LDA predicts that CsKF2 (P4/mmm) (remark: doubtful: it includes the strain energy of another functional's geometry) has an energy of mixing ΔE_mix (reference states: CsF and KF, both in space group Fm3̄m) of 62.58 meV/atom.